Simulation summary

Compound  Case  Method  ⁶⁹Ga quadrupolar coupling constant CQ [MHz]  net unpaired spin inside the atomic Voronoi polyhedron [electrons]
wurtzite GaN  Li at the Ga position (LiGa), charge 0, spin 1, about Cs symmetry, nucleus: Ga with 4 N at 1.92 to 1.94 Å, 1.94 Å from the atom with the most spin, mean of 3 alike  r2SCAN on HSE06 geometries  11.4  -0.006